We ran r2SCAN on HSE06 geometries on a F_i-Nb_Hf pair in baddeleyite-type HfO2 (charge +1, spin 1/2, about C1 symmetry, nucleus: F with 2 O at 2.09 to 2.34 Å and 3 Hf at 2.23 to 2.42 Å, part of the defect, 2.09 Å from the atom with the most spin) and found that its net spin on the atom (in its Voronoi cell) is 0.096 electrons.